DFT results

Q: What does transition-state theory on rev-vdW-DF2//r2SCAN+rVV10 give for MoCl5 adsorbed on a full inhibitor layer of benzotriazole (bound by benzotriazole → C6H5N3*; 2.0 per nm²) on bare Mo(110) surface (1.54 nm² cell) (remark: not checked against measurements; the inhibitors move aside, over an unknown barrier; with estimated vibrations)?
A: The Arrhenius activation energy for molecular desorption (400 °C) is 3.00 eV, the common logarithm of k_des in s⁻¹ for the molecularly adsorbed species leaving intact at 250 °C is -10.9, the common logarithm of k_des in s⁻¹ for the molecularly adsorbed species leaving intact at 400 °C is -4.4 and the common logarithm of k_des in s⁻¹ for the molecularly adsorbed species leaving intact at 550 °C is -0.3.

Q: What does transition-state theory on optB88-vdW//r2SCAN+rVV10 give for bis(ethylcyclopentadienyl)ruthenium adsorbed on a full inhibitor layer of trimethoxy(propyl)silane (bound by Si(nPr)(OMe)3 + H* → SiC5H13O2* + CH4O; 2.0 per nm²) on amorphous WO3 with 4.1 OH per nm² (a model of tungsten's native oxide) (1.46 nm² cell) (remark: not checked against measurements; one patch of a glass that a learned potential made; with estimated vibrations)?
A: The Arrhenius activation energy for molecular desorption (250 °C) is 0.98 eV, the common logarithm of k_des in s⁻¹ for the molecularly adsorbed species leaving intact at 150 °C is 6.6, the common logarithm of k_des in s⁻¹ for the molecularly adsorbed species leaving intact at 250 °C is 8.8 and the common logarithm of k_des in s⁻¹ for the molecularly adsorbed species leaving intact at 350 °C is 10.3.

Q: What does transition-state theory on HSE06-D3(BJ)//r2SCAN+rVV10 give for tris(dimethylamino)silane adsorbed on SiOCH model surface of methylated a-SiO2 (2.8 Si-CH3/nm², 1.4 OH/nm²) (1.45 nm² cell) (remark: not checked against measurements; one patch of a glass that a learned potential made; the slab may have a lower form)?
A: The Arrhenius activation energy for molecular desorption (250 °C) is 0.82 eV, the common logarithm of k_des in s⁻¹ for the molecularly adsorbed species leaving intact at 150 °C is 8.7, the common logarithm of k_des in s⁻¹ for the molecularly adsorbed species leaving intact at 250 °C is 10.6, the common logarithm of k_des in s⁻¹ for the molecularly adsorbed species leaving intact at 350 °C is 11.9 and the common logarithm of k_des in s⁻¹ for the molecularly adsorbed species leaving intact at 450 °C is 12.8.

Task: estimate the transition-state theory on rev-vdW-DF2//r2SCAN+rVV10 result for bis(ethylcyclopentadienyl)ruthenium adsorbed on a full inhibitor layer of CF3COOH (bound by CF3COOH → C2O2F3* + ½ H2; 6.3 per nm²), less one molecule per cell, on bare Ru(0001) surface (1.57 nm² cell) (remark: not checked against measurements; the inhibitors move aside, over an unknown barrier; with estimated vibrations).
Answer: Arrhenius activation energy for molecular desorption (250 °C) 0.73 eV, common logarithm of k_des in s⁻¹ for the molecularly adsorbed species leaving intact at 150 °C 9.5, common logarithm of k_des in s⁻¹ for the molecularly adsorbed species leaving intact at 250 °C 11.2 and common logarithm of k_des in s⁻¹ for the molecularly adsorbed species leaving intact at 350 °C 12.3

Task: estimate the transition-state theory on rev-vdW-DF2//r2SCAN+rVV10 result for Mo(CO)6 adsorbed on a full inhibitor layer of HCOOH (bound by HCOOH + NH2* → CHO2* + NH3; 4.3 per nm²), less one molecule per cell, on amorphous Si3N4 with 4.3 NH2 and 4.3 NH per nm² (1.16 nm² cell) (remark: not checked against measurements; one patch of a glass that a learned potential made; the slab has a lower form; with estimated vibrations).
Answer: Arrhenius activation energy for molecular desorption (250 °C) 0.43 eV, common logarithm of k_des in s⁻¹ for the molecularly adsorbed species leaving intact at 150 °C 11.3, common logarithm of k_des in s⁻¹ for the molecularly adsorbed species leaving intact at 250 °C 12.3 and common logarithm of k_des in s⁻¹ for the molecularly adsorbed species leaving intact at 350 °C 12.9

Q: What does transition-state theory on optB88-vdW//r2SCAN+rVV10 give for MoOF4 adsorbed on a full inhibitor layer of (dimethylamino)trimethylsilane (bound by SiMe3(NMe2) → SiC5H14N* + ½ H2; 2.0 per nm²), less one molecule per cell, on bare W(110) (1.48 nm² cell) (remark: not checked against measurements; with estimated vibrations)?
A: The Arrhenius activation energy for molecular desorption (400 °C) is 4.16 eV, the common logarithm of k_des in s⁻¹ for the molecularly adsorbed species leaving intact at 250 °C is -21.6, the common logarithm of k_des in s⁻¹ for the molecularly adsorbed species leaving intact at 400 °C is -12.6 and the common logarithm of k_des in s⁻¹ for the molecularly adsorbed species leaving intact at 550 °C is -7.0.

Task: estimate the transition-state theory on r2SCAN+rVV10 result for tetrakis(dimethylamido)hafnium adsorbed on a full inhibitor layer of butanal (bound by butanal + H* → C4H9O*; 3.0 per nm²) on monoclinic ZrO2(-111), hydroxylated (4.5 bridging OH per nm²) (1.33 nm² cell) (remark: not checked against measurements; with estimated vibrations).
Answer: Arrhenius activation energy for molecular desorption (250 °C) 0.68 eV, log10(A_des / s⁻¹) for molecular desorption at 250 °C 19.1, common logarithm of k_des in s⁻¹ for the molecularly adsorbed species leaving intact at 150 °C 10.9 and common logarithm of k_des in s⁻¹ for the molecularly adsorbed species leaving intact at 250 °C 12.5

Task: estimate the transition-state theory on HSE06-D3(BJ)//r2SCAN+rVV10 result for tricarbonyl(2,3-dimethylbutadiene)ruthenium adsorbed on OH-terminated amorphous HfO2 (6.7 OH nm⁻²) (1.19 nm² cell) (remark: not checked against measurements; one patch of a glass that a learned potential made).
Answer: Arrhenius activation energy for molecular desorption (250 °C) 1.20 eV, common logarithm of k_des in s⁻¹ for the molecularly adsorbed species leaving intact at 150 °C 4.1, common logarithm of k_des in s⁻¹ for the molecularly adsorbed species leaving intact at 250 °C 6.8, common logarithm of k_des in s⁻¹ for the molecularly adsorbed species leaving intact at 350 °C 8.6 and common logarithm of k_des in s⁻¹ for the molecularly adsorbed species leaving intact at 450 °C 9.9

Task: estimate the transition-state theory on r2SCAN+rVV10 result for H2 adsorbed on TiN(111), with a full layer of O in the places of the next N, and H on one O in three, carrying the product of O-H* + RuO4 → O* and (RuO4·H)* (0.93 nm² cell) (remark: not checked against measurements; a structure isn't fully relaxed; includes a rearrangement of the surface; the adsorbed molecule has a nearly broken bond; the reference surface relaxed to a lower form).
Answer: Arrhenius activation energy for molecular desorption (250 °C) 0.99 eV, log10(A_des / s⁻¹) for molecular desorption at 250 °C 15.7, common logarithm of k_des in s⁻¹ for the molecularly adsorbed species leaving intact at 150 °C 3.9, common logarithm of k_des in s⁻¹ for the molecularly adsorbed species leaving intact at 250 °C 6.2, common logarithm of k_des in s⁻¹ for the molecularly adsorbed species leaving intact at 350 °C 7.7 and common logarithm of k_des in s⁻¹ for the molecularly adsorbed species leaving intact at 450 °C 8.8

Task: estimate the transition-state theory on optB88-vdW//r2SCAN+rVV10 result for MoCl5 adsorbed on a full inhibitor layer of bis(dimethylamino)dimethylsilane (bound by SiMe2(NMe2)2 + H* → SiC4H12N* + C2H7N; 2.0 per nm²), less one molecule per cell, on OH-terminated amorphous TiO2 (4.1 OH nm⁻²) (1.46 nm² cell) (remark: not checked against measurements; one patch of a glass that a learned potential made; with estimated vibrations).
Answer: Arrhenius activation energy for molecular desorption (400 °C) 1.54 eV, common logarithm of k_des in s⁻¹ for the molecularly adsorbed species leaving intact at 250 °C 2.9, common logarithm of k_des in s⁻¹ for the molecularly adsorbed species leaving intact at 400 °C 6.2 and common logarithm of k_des in s⁻¹ for the molecularly adsorbed species leaving intact at 550 °C 8.3

Q: What does transition-state theory on r2SCAN+rVV10 give for (cyclopentadienyl)tris(dimethylamido)hafnium adsorbed on a full inhibitor layer of 2,2,6,6-tetramethyl-3,5-heptanedione (enol) (bound by Hthd → C11H19O2* + ½ H2; 1.3 per nm²), less one molecule per cell, on bare Cu(111) (1.48 nm² cell) (remark: not checked against measurements; with estimated vibrations)?
A: The Arrhenius activation energy for molecular desorption (250 °C) is 1.32 eV, the log10(A_des / s⁻¹) for molecular desorption at 250 °C is 19.1, the common logarithm of k_des in s⁻¹ for the molecularly adsorbed species leaving intact at 150 °C is 3.4, the common logarithm of k_des in s⁻¹ for the molecularly adsorbed species leaving intact at 250 °C is 6.4 and the common logarithm of k_des in s⁻¹ for the molecularly adsorbed species leaving intact at 350 °C is 8.5.

Q: What does transition-state theory on r2SCAN+rVV10 give for Mo(C6H6)2 adsorbed on a full inhibitor layer of aniline (bound by aniline + OH* → C6H6N* + H2O; 4.5 per nm²) on OH-terminated amorphous Al2O3 (7.2 OH nm⁻²) (1.11 nm² cell) (remark: not checked against measurements; a structure isn't fully relaxed; one patch of a glass that a learned potential made; the slab has a lower form; with estimated vibrations)?
A: The Arrhenius activation energy for molecular desorption (250 °C) is 0.48 eV, the log10(A_des / s⁻¹) for molecular desorption at 250 °C is 16.4, the common logarithm of k_des in s⁻¹ for the molecularly adsorbed species leaving intact at 150 °C is 10.7, the common logarithm of k_des in s⁻¹ for the molecularly adsorbed species leaving intact at 250 °C is 11.9 and the common logarithm of k_des in s⁻¹ for the molecularly adsorbed species leaving intact at 350 °C is 12.6.

Q: What does transition-state theory on optB88-vdW//r2SCAN+rVV10 give for bis(cyclopentadienyl)ruthenium adsorbed on OH-terminated amorphous Ta2O5 (4.7 OH nm⁻²) (1.27 nm² cell) (remark: not checked against measurements; one patch of a glass that a learned potential made; the slab has a lower form)?
A: The Arrhenius activation energy for molecular desorption (250 °C) is 1.09 eV, the common logarithm of k_des in s⁻¹ for the molecularly adsorbed species leaving intact at 150 °C is 3.7, the common logarithm of k_des in s⁻¹ for the molecularly adsorbed species leaving intact at 250 °C is 6.2, the common logarithm of k_des in s⁻¹ for the molecularly adsorbed species leaving intact at 350 °C is 7.9 and the common logarithm of k_des in s⁻¹ for the molecularly adsorbed species leaving intact at 450 °C is 9.1.

Q: What does transition-state theory on r2SCAN+rVV10 give for MoOCl4 adsorbed on AlN(0001) with 75% of the surface Al atoms bearing NH2 and 25% bearing NH3 (1.00 nm² cell) (remark: not checked against measurements; an electron probably moves on adsorption; the adsorbed molecule is an ion; the polar slab has an unscreened field)?
A: The Arrhenius activation energy for molecular desorption (250 °C) is 0.76 eV, the log10(A_des / s⁻¹) for molecular desorption at 250 °C is 16.6, the common logarithm of k_des in s⁻¹ for the molecularly adsorbed species leaving intact at 150 °C is 7.6, the common logarithm of k_des in s⁻¹ for the molecularly adsorbed species leaving intact at 250 °C is 9.3, the common logarithm of k_des in s⁻¹ for the molecularly adsorbed species leaving intact at 350 °C is 10.5 and the common logarithm of k_des in s⁻¹ for the molecularly adsorbed species leaving intact at 450 °C is 11.3.